First-principles data

At the DFT (r2SCAN) level, Al substituting for Si at the coincidence interface of tetragonal MoSi2(110) with Ru(0001) (substituting for Si 1.1 Å from the interface plane, one solute atom per 1.24 nm², matched at 7:19 surface cells, rotated by 4.2°, Ru strained by 1.6% and 1.3%) (remark: not checked against measurements; an idealized interface, with no sites tried inside the Ru) shows a solute segregation energy, referenced to a substitutional site in bulk MoSi2 (negative values favour segregation) of -0.05 eV.

At the RPBE level, W-for-Mo substitution at the CSL interface of tetragonal MoSi2(110) and TiN(111) (Ti-terminated) (one solute per 0.71 nm² of interface, lattice-matched at 4:9 surface cells with a 0.1° twist, mismatch strain of 0.9% and 0.6% taken up by TiN) (remark: not checked against measurements; an idealized interface, with no sites tried inside the TiN) shows a solute segregation energy to the energetically preferred site from a substitutional site in bulk MoSi2 (negative if bound) of -0.05 eV.

At the DFT (r2SCAN) level, MoSi2 (C11b), (112)[1-10] symmetric tilt GB, Ti on Mo site (replacing Mo at the most compressed boundary site, coverage of one solute atom per 0.82 nm²) (remark: not checked against measurements) shows a solute segregation energy, referenced to a substitutional site in bulk MoSi2 (negative values favour segregation) of -0.14 eV.

At the DFT (r2SCAN) level, Mn substituted for Mo at the coincidence interface of tetragonal MoSi2(110) and the O-terminated α-quartz SiO2(0001) surface (one solute per 1.59 nm² of interface, lattice-matched at 9:7 surface cells with a 19° twist, mismatch strain of 4.4% and 4% taken up by SiO2) (remark: not checked against measurements; an idealized interface, with no sites tried inside the SiO2; the partner has distorted) shows a solute segregation energy to the energetically preferred site from a substitutional site in bulk MoSi2 (negative if bound) of -2.01 eV.